First-principles data

Task: estimate the r2SCAN result for hexagonal ZnTi6Te2 in P-62m.
Answer: λ at the reflectance dip 510 nm and reflectivity at the dip wavelength 49 %

Q: What does r2SCAN give for rhombohedral MgSc2C in R-3m?
A: The λ at the reflectance dip is 700 nm and the reflectivity at the dip wavelength is 46 %.